Simulation summary

[r2SCAN+D3(BJ)-ATM] BaMoSbO₆ in P312, (112̄0)-oriented surface, d_slab = 8.1 Å: work function φ = 7.14 eV
[HSE06] AuIn₃ intermetallic in Pmmn, (001)-oriented surface, d_slab = 18.1 Å (remark: doubtful): work function φ = 3.90 eV